formula; space group; theory; colour CIELAB (L*); colour CIELAB (a*); colour CIELAB (b*); colour CIELAB (C*)
Sc-Pd-Cu compound Sc5Pd6Cu; Immm; r2SCAN; 69; 4; 6; 8